{"formula": "Ag3 Co2 In1 Ru4", "sg": "No. 38", "case": "same cell size and shape as Co2InAg3Cu4", "xc": "HISS", "average DOS within approximately ±0.2 eV of the Fermi level [states/eV per atom]": 0.351, "spin polarization near the Fermi level [%]": -15.47, "highest spin magnetic moment among all atomic sites [μB]": 2.254}
{"formula": "HfNiGa", "sg": "P-62m", "xc": "SCAN", "average DOS within approximately ±0.2 eV of the Fermi level [states/eV per atom]": 0.281}
{"formula": "C1 Fe2 Sn1 W1", "sg": "No. 123", "xc": "LAK", "average DOS within approximately ±0.2 eV of the Fermi level [states/eV per atom]": 0.511, "spin polarization near the Fermi level [%]": -78.95, "highest spin magnetic moment among all atomic sites [μB]": 2.529}
{"formula": "rock-salt ZnTe", "sg": "Fm-3m", "xc": "PBEsol", "average DOS within approximately ±0.2 eV of the Fermi level [states/eV per atom]": 0.504, "avg. Fermi velocity vF [10⁵ m/s]": 6.717, "total energy with respect to the P63/mmc structure [meV per atom]": 18.56}
{"formula": "Co7 Ir2 Ni1", "sg": "No. 156", "case": "at 10 GPa", "xc": "PBEsol", "average DOS within approximately ±0.2 eV of the Fermi level [states/eV per atom]": 1.087, "spin polarization near the Fermi level [%]": -13.47, "highest spin magnetic moment among all atomic sites [μB]": 1.648}
{"formula": "Cd1 Na6 Sn2", "sg": "No. 12", "case": "at 2 GPa", "xc": "r2SCAN", "average DOS within approximately ±0.2 eV of the Fermi level [states/eV per atom]": 0.087}
{"formula": "Al4 Co1 Ni2", "sg": "No. 123", "xc": "PBEsol", "average DOS within approximately ±0.2 eV of the Fermi level [states/eV per atom]": 0.611, "spin polarization near the Fermi level [%]": -10.83, "shear modulus (VRH average) [GPa]": 72.48, "E_VRH [GPa]": 187.0, "C11 [GPa]": 270.0, "C12 [GPa]": 44.13}
{"formula": "Ga4 Sn1 Sr2 Zn3", "sg": "No. 115", "xc": "PBEsol", "average DOS within approximately ±0.2 eV of the Fermi level [states/eV per atom]": 0.344}
{"formula": "Ag1 Al1 Pt1 Ru1", "sg": "No. 216", "xc": "r2SCAN", "remark": "doubtful: the average over energy may be far from the value at the Fermi level itself, and can even change the other way", "average DOS within approximately ±0.2 eV of the Fermi level [states/eV per atom]": 0.845}
{"formula": "Ti3NbC2N2", "sg": "R-3m", "case": "at 6 GPa", "xc": "WC", "average DOS within approximately ±0.2 eV of the Fermi level [states/eV per atom]": 0.365}
{"formula": "nickel trialuminide", "sg": "No. 47", "case": "(001) biaxial strain, ε∥ = +1.6%, ε⊥ = 0", "xc": "SCAN", "average DOS within approximately ±0.2 eV of the Fermi level [states/eV per atom]": 0.369, "avg. Fermi velocity vF [10⁵ m/s]": 8.148, "strain energy Es [meV per atom]": 6.069, "average in-plane stress (tensile positive) [GPa]": 4.271}
{"formula": "MoCl3", "sg": "Pm-3m", "xc": "AM05", "average DOS within approximately ±0.2 eV of the Fermi level [states/eV per atom]": 1.062, "avg. Fermi velocity vF [10⁵ m/s]": 4.337}
{"formula": "C3 Sn2 Ta5", "sg": "No. 166", "xc": "r2SCAN", "average DOS within approximately ±0.2 eV of the Fermi level [states/eV per atom]": 0.440}
{"formula": "titanium trialuminide", "sg": "No. 225", "xc": "LDA", "average DOS within approximately ±0.2 eV of the Fermi level [states/eV per atom]": 1.038, "avg. Fermi velocity vF [10⁵ m/s]": 3.206}
{"formula": "Ba1 Co1 Rh1 Si1 Sn1", "sg": "No. 44", "xc": "PBEsol", "average DOS within approximately ±0.2 eV of the Fermi level [states/eV per atom]": 0.364}
{"formula": "Li2TaO3", "sg": "Immm", "xc": "LAK", "average DOS within approximately ±0.2 eV of the Fermi level [states/eV per atom]": 0.176}